Crystal & Symmetry & System & Functional & Remark & Result & measured \\
\hline
ThCr2Si2-type BaPd2As2 & I4/mmm & (112) surface & r²SCAN & - & E$_{vac}$ − E$_{F}$ 3.53 eV & - \\
monoclinic (SF$_{6}$)(F$_{2}$) & C2/m & - & r²SCAN+rVV10 & - & ΔH$_{f}$ -1.54 eV atom⁻¹ & - \\
RbTaTeO6 & P4122 & elements: metals & r²SCAN & - & formation energy of the most stable exchange antisite pair 0.21 eV & - \\
monoclinic Zn$_{2}$Al$_{3}$Sb$_{3}$Te$_{2}$ & C2 & - & r²SCAN+rVV10 & - & B$_{0}$ 53 GPa & - \\
cubic Zr$_{3}$AlN & Pm$\bar{3}$m & - & r²SCAN & - & magnetization M 0.00 μB/atom & - \\
PbHg10TcTe4S8 & P1 & - & HSE & - & calculated energy band gap 0.57 eV & - \\
orthorhombic ordered Ta$_{1.5}$Nb$_{0.5}$Si (103) & Fmm2 & - & r²SCAN & - & surface energy γ 2.73 J m⁻² & - \\
hexagonal ordered GeTe$_{0.5}$Se$_{0.5}$ & P6$_{3}$mc & - & evGW0 & - & calculated energy band gap 0.64 eV & - \\
orthorhombic TiNb$_{2}$B$_{4}$ & Immm & - & r²SCAN & - & density 6.45 g/cm^3; energy relative to competing phases 18 meV/atom; atomization energy per atom 6.99 eV atom⁻¹; DOS(E$_{F}$) 0.18 per eV per atom & - \\
orthorhombic Ti$_{5}$TaAlSnO (012) & Pmn2$_{1}$ & - & GGA-PBEsol & - & surface energy γ 2.02 J m⁻² & - \\
Ge2As2S6ClF & P-1 & - & DD-RSH-CAM & - & calculated electronic band gap from the dielectric-dependent range-separated hybrid DD-RSH-CAM 3.51 eV & - \\
monoclinic LuPaO$_{4}$ & C2/m & - & SCAN & - & calculated energy band gap 3.13 eV & - \\
monoclinic Se$_{2}$O$_{5}$ & P2$_{1}$/c & - & r²SCAN+rVV10 & - & ΔH$_{f}$ -0.57 eV atom⁻¹ & formation enthalpy -414.6 kJ/mol (298.15 K, solution calorimetry) \\
Tl9GaTi3O12 & Pm & - & HSE & - & calculated energy band gap 2.39 eV & - \\
In8Ga3AlAs12 & P1 & - & HSE & - & ΔH$_{f}$ -0.39 eV atom⁻¹ & - \\
hexagonal La$_{3}$Mg$_{2}$Si$_{3}$ & P6$_{3}$/mcm & face: (0 0 1) & r²SCAN+rVV10 & - & weighted surface energy γ̄ (Wulff shape) 0.96 J m⁻²; proportion of the equilibrium particle surface occupied by the dominant facet type 29 %; flatness of the equilibrium crystal habit 1; elongation of the Wulff polyhedron 1.06; equilibrium morphology sphericity 0.93; ΔE$_{f}$ (5 nm particle) -0.318 eV atom⁻¹ & - \\
orthorhombic VCrP (210) & Pnma & - & r²SCAN & - & r²SCAN adsorption energy of N -1.89 eV & - \\
tetragonal Na$_{4}$Ag$_{2}$VCl$_{8}$ & I4/mmm & neutral vacancy on the silver sublattice (v$_{\mathrm{Ag}}$), Ag-rich chemical potentials & r²SCAN+rVV10 & - & formation enthalpy -0.41 eV & - \\
triclinic K$_{3}$SbO$_{4}$ & P$\bar{1}$ & - & r²SCAN+rVV10 & - & atomic volume 17.5 Å³ per atom & - \\
triclinic Dy$_{15}$Mg$_{2}$I$_{16}$Cl$_{31}$ & P1 & - & optB86b-vdW & 4f moments left out & magnetization M 0.00 μB/atom & - \\
NaLiTlMgSbSe4 & R3m & - & r²SCAN+rVV10 & - & ΔH$_{f}$ -0.94 eV atom⁻¹ & - \\
rhombohedral YAlO$_{3}$ & R$\bar{3}$c & - & r²SCAN & - & density 5.39 g/cm^3; atomization energy per atom 6.86 eV atom⁻¹ & YAlO3 (orthorhombic perovskite, Pnma): density 5.35 g/cm³ \\
L12 NbZn$_{3}$ & - & - & GGA-PBEsol & - & shear modulus 82 GPa; tensile modulus 206 GPa & - \\
cubic Fe$_{20}$Ge$_{3}$B$_{6}$ & Fm$\bar{3}$m & - & r²SCAN & - & magnetization M 1.67 μB/atom & - \\
tetragonal Sr$_{2}$GaTaO$_{6}$ & I4/m & - & HSE & - & calculated lowest direct bandgap 5.69 eV; calculated E$_{g}$ (with SOC) 5.59 eV & - \\
orthorhombic Ti$_{2}$GeSe (010) & Pmma & - & r²SCAN+rVV10 & - & E$_{vac}$ − E$_{F}$ 3.95 eV & - \\
orthorhombic Ba$_{6}$Cu$_{4}$Sc$_{3}$InO$_{10}$S$_{4}$ (115) & Amm2 & - & r²SCAN & perhaps lowered by a distortion & surface energy γ 0.79 J m⁻² & - \\
IrPt3Pb4 & P21/m & (012) surface & r²SCAN & - & surface energy γ 0.77 J m⁻² & - \\
orthorhombic InTeI & Pmn2$_{1}$ & - & an optimally tuned hybrid (PBE-based, with a spin-orbit correction) & - & calculated E$_{g}$^dir − E$_{g}$ (optimally tuned hybrid) 0.00 eV & - \\
hexagonal MoTe$_{2}$ & P$\bar{6}$2c & - & r²SCAN & - & magnetization M 0.00 μB/atom & - \\
orthorhombic Y$_{2}$PtSi$_{6}$ & Cmce & - & r²SCAN & - & calculated energy band gap 0.00 eV & - \\
triclinic H$_{2}$BPO$_{5}$ (001) & P1 & - & r²SCAN+D4 & may be polar & surface energy γ 0.76 J m⁻² & - \\